Computed values

crystal  case  functional  remark  Bader charge of Co (ground state) [e]  Bader charge of Co (with the core hole, counting its charge) [e]  local spin moment of Co (ground state) [μB]  local spin moment of Co (with the core hole) [μB]  range of the initial-state Co 2p3/2 shifts over the like atoms (highest less lowest) [eV]
adsorbate-free Co (0001) facet  surface Co atom (bonded to 9 Co, and to C of the adsorbate; level with the adsorbate-free surface's top heavy atom; one of 6 alike) beside reacted Mo(CO)6 (split into C5MoO5 (on Co) and CO (on Co)), 1.19 nm⁻² coverage  r2SCAN on r2SCAN+rVV10 geometries  other products may be lower  0.10  -0.02  1.72  0.39  0.12